Cu2InAl3 [Fmm2], (110) surface, 8.8 Å film by PW91 (remark: doubtful) -> density of states N(E) averaged over approximately EF ± 0.2 eV 0.314 states/eV per atom
ZrSnC2 [P3m1], neutral C vacancy (site 4 of 8), 48-atom cell by r2SCAN+D3(BJ)-ATM -> max. atomic spin moment ms 0.104 μB